Formula; Space group; Functional; Result
Rb2AuBi; Cmcm, no. 63; r2SCAN+rVV10; "mean force-constant self-term for Rb 23 N/m; mean force-constant self-term for Au 67 N/m; mean force-constant self-term for Bi 87 N/m"
CaBiRuO6; P-31c; r2SCAN; "mean force-constant self-term for Ca 96 N/m; mean force-constant self-term for Bi 403 N/m; mean force-constant self-term for Ru 555 N/m; mean force-constant self-term for O 187 N/m"
YPtGe; Pnma; r2SCAN; "mean force-constant self-term for Y 109 N/m; mean force-constant self-term for Pt 112 N/m; mean force-constant self-term for Ge 134 N/m"
BaVO2(AsO4); P2_1/c, no. 14; r2SCAN; "mean force-constant self-term for Ba 86 N/m; mean force-constant self-term for V 615 N/m; mean force-constant self-term for As 758 N/m; mean force-constant self-term for O 260 N/m"
CsPSeS2; Immm, no. 71; r2SCAN+rVV10; "mean force-constant self-term for Cs 31 N/m; mean force-constant self-term for P 351 N/m; mean force-constant self-term for Se 128 N/m; mean force-constant self-term for S 146 N/m"
orthorhombic silver thiocyanate; Pnnm, no. 58; r2SCAN; "mean force-constant self-term for Ag 45 N/m; mean force-constant self-term for C 760 N/m; mean force-constant self-term for N 615 N/m; mean force-constant self-term for S 219 N/m"
Cu2Ga2Te3Se; C2, no. 5; r2SCAN+rVV10; "mean force-constant self-term for Cu 71 N/m; mean force-constant self-term for Ga 131 N/m; mean force-constant self-term for Te 139 N/m; mean force-constant self-term for Se 136 N/m"
NaGe2N3; Cmc2_1, no. 36; r2SCAN; "mean force-constant self-term for Na 67 N/m; mean force-constant self-term for Ge 455 N/m; mean force-constant self-term for N 325 N/m"
Ca2CoZrO6; P2_1/c, no. 14; r2SCAN+U; "mean force-constant self-term for Ca 114 N/m; mean force-constant self-term for Co 487 N/m; mean force-constant self-term for Zr 345 N/m; mean force-constant self-term for O 187 N/m"
LuCuO2; R-3m, no. 166; r2SCAN; "mean force-constant self-term for Lu 227 N/m; mean force-constant self-term for Cu 177 N/m; mean force-constant self-term for O 210 N/m"
C12H10MnN4O10; C2/c, no. 15; r2SCAN+rVV10; "mean force-constant self-term for Mn 144 N/m; mean force-constant self-term for C 821 N/m; mean force-constant self-term for O 455 N/m; mean force-constant self-term for N 629 N/m; mean force-constant self-term for H 194 N/m"
InGa7O12; P-1, no. 2; r2SCAN; "mean force-constant self-term for In 303 N/m; mean force-constant self-term for Ga 323 N/m; mean force-constant self-term for O 252 N/m"
orthorhombic perovskite terbium scandate; -; r2SCAN; "mean force-constant self-term for Tb 224 N/m; mean force-constant self-term for Sc 279 N/m; mean force-constant self-term for O 177 N/m"
barium metaniobate; C2/m, no. 12; r2SCAN; "mean force-constant self-term for Ba 95 N/m; mean force-constant self-term for Nb 554 N/m; mean force-constant self-term for O 219 N/m"
Pt6Si5; P2_1/m, no. 11; r2SCAN; "mean force-constant self-term for Pt 187 N/m; mean force-constant self-term for Si 172 N/m"
nickelaustinite (CaNi(AsO4)(OH)); -; r2SCAN+U; "mean force-constant self-term for Ca 111 N/m; mean force-constant self-term for Ni 231 N/m; mean force-constant self-term for H 263 N/m; mean force-constant self-term for As 767 N/m; mean force-constant self-term for O 282 N/m"